NiCu₆Zn (space group P4/mmm) by DFT-HSE06 (remark: doubtful: it includes the strain energy of another functional's geometry) -> heat of formation -0.01 eV atom⁻¹
Zr₂TiCo₃Cu₆ (space group Fmmm), under biaxial strain of +0.8% in the (001) plane by HISS -> calculated VBM–CBM gap 0.00 eV
RuNb₂Cr₂N₅ (space group Imm2) by DFT-HSE06 -> density of electronic states g(E) within roughly 0.2 eV on either side of the Fermi level 0.192 states/eV per atom, spin polarization near EF -9.77 %, largest atomic spin magnetic moment 2.438 Bohr magnetons
K₂ZrTaO₆ (space group Fm3̄m) by DFT-r2SCAN -> cell volume per atom 13.7 Å3/atom